{"formula": "SrC2N2Se2", "sg": "C2/c", "case": "-2.4% uniaxial strain along [001]", "xc": "DFT-PBEsol", "calculated energy gap [eV]": 3.11}